α-cristobalite SiO$_{2}$(101) at a hydroxyl coverage of 4.9 nm⁻² (one OH per silanol Si), reaction O-Zr(C5H5)(NMe2)2* + NH3 → O-Zr(NH2)(NMe2)2* + CpH (co-reactant's ligand exchange; following O-H* + ZrCp(NMe2)3 → O-Zr(C5H5)(NMe2)2* + HNMe2; the grafted Zr is bonded to one O of the surface), A$_{cell}$ = 1.63 nm² by r²SCAN+rVV10 (remark: not checked against measurements) → adsorption energy before reaction (negative if bound) -0.70 eV, reaction energy (from the separated reactants to the separated products) 1.11 eV, reaction energy (from the separated reactants to the separated products, at the best site found) 1.04 eV, reaction energy (from the separated reactants to the adsorbed products, before desorption) 0.58 eV, desorption energy of the gaseous product 0.53 eV
amorphous 2:1:3 indium-gallium-zinc oxide, O atom (bonded to 2 In and 1 Zn at 1.98 to 2.15 Å), defect-free, melt-quenched sample 4 by HSE06 on r²SCAN geometries (remark: such values missed their lab check; a learned potential made the glass) → quadrupole coupling C_Q of ¹⁷O -3.86 MHz
wurtzite AlN in P63mc, Ga on Al's site next to Zn on Al's site, charge 0, spin 1/2, about Cs symmetry, nucleus: Al with 4 N at 1.87 to 1.90 Å, 1.9 Å from the atom with the most spin, mean of 2 alike by r²SCAN on HSE06 geometries → quadrupole coupling eQVzz/h of ²⁷Al 4.45 MHz, net spin on the atom (in its Voronoi cell) -0.003 electrons
a 3-atom Re cluster on Ti(0001), lowest form found, unreacted with the surface by PBEsol (remark: the same calculation in r2SCAN+rVV10 missed its lab check; includes a change of the slab's own moment; the program warned about an electronic state; the slab's magnetism may be an artefact) → binding energy per atom against isolated adatoms (positive if bound) 0.23 eV, energy to detach one atom as an isolated adatom 0.46 eV, energy per atom relative to the bulk metal 1.09 eV, binding energy per atom against free atoms (positive if bound) 7.70 eV